Simulation summary

[the study of doping limits (r²SCAN+rVV10, against HSE06's band edges)] PbDy₂Te₄ (lead dysprosium telluride) (Pnma, #62): p-type doping limit above the valence-band top = 0.16 eV, n-type doping limit below the conduction-band bottom = 0.38 eV
[the study of doping limits (r²SCAN+rVV10, against HSE06's band edges)] AlZnSbTe (Pmn2₁, #31): p-type doping limit above the valence-band top = 0.05 eV, n-type doping limit below the conduction-band bottom = 0.86 eV
[the study of doping limits (r²SCAN+rVV10, against HSE06's band edges)] HgZn₂Te₃ (mercury zinc telluride) (Imm2, #44): p-type doping limit above the valence-band top = -0.42 eV, n-type doping limit below the conduction-band bottom = 0.316 eV
[the study of doping limits (r²SCAN, against HSE06's band edges)] SrAuO2 (C2/m): p-type doping limit above the valence-band top = 0.10 eV
[the study of doping limits (r²SCAN+rVV10, against HSE06's band edges)] BeZnSi₂N₄ (Pc, #7): p-type doping limit above the valence-band top = 1.72 eV, n-type doping limit below the conduction-band bottom = 1.858 eV
[the study of doping limits (r²SCAN+rVV10, against HSE06's band edges)] cubic perovskite SnBaO₃: p-type doping limit above the valence-band top = 0.69 eV, n-type doping limit below the conduction-band bottom = -1.67 eV
[the study of doping limits (r²SCAN+rVV10, against HSE06's band edges)] AgCd₂AlTe₄ (silver cadmium aluminum telluride) (I4̄, #82): p-type doping limit above the valence-band top = 0.37 eV, n-type doping limit below the conduction-band bottom = 0.644 eV
[the study of doping limits (r²SCAN, against HSE06's band edges)] BaTe₂O₆ (Cmcm, #63): p-type doping limit above the valence-band top = 1.01 eV
[the study of doping limits (r²SCAN, against HSE06's band edges)] MgIn2GeN4 (I-42m): p-type doping limit above the valence-band top = 1.32 eV, n-type doping limit below the conduction-band bottom = -1.16 eV
[the study of doping limits (r²SCAN+rVV10, against HSE06's band edges)] Pb4TeBr6 (Cm): p-type doping limit above the valence-band top = 1.30 eV, n-type doping limit below the conduction-band bottom = 0.77 eV
[the study of doping limits (r²SCAN+rVV10, against HSE06's band edges)] ZnGeAsP (Cc): p-type doping limit above the valence-band top = -0.28 eV, n-type doping limit below the conduction-band bottom = 0.46 eV, lower doping limit = -0.28 eV
[the study of doping limits (r²SCAN+rVV10, against HSE06's band edges)] SnCdAg₂Se₃S (P1, #1): p-type doping limit above the valence-band top = 0.41 eV, n-type doping limit below the conduction-band bottom = 0.09 eV
[the study of doping limits (r²SCAN, against HSE06's band edges)] Be₂GeSiN₄ (Pc, #7): p-type doping limit above the valence-band top = 1.34 eV, n-type doping limit below the conduction-band bottom = 2.67 eV
[the study of doping limits (r²SCAN+rVV10, against HSE06's band edges)] CuBe₂GaTe₄ (copper beryllium gallium telluride) (I4̄, #82): p-type doping limit above the valence-band top = 0.02 eV, n-type doping limit below the conduction-band bottom = 0.63 eV, lower doping limit = 0.02 eV
[the study of doping limits (r²SCAN+rVV10, against HSE06's band edges)] CsCdP (P63/mmc): p-type doping limit above the valence-band top = -0.40 eV, n-type doping limit below the conduction-band bottom = -0.63 eV, lower doping limit = -0.63 eV
[the study of doping limits (r²SCAN+rVV10, against HSE06's band edges)] InMg₂SbN₄ (Pc, #7): p-type doping limit above the valence-band top = 1.46 eV, n-type doping limit below the conduction-band bottom = 0.112 eV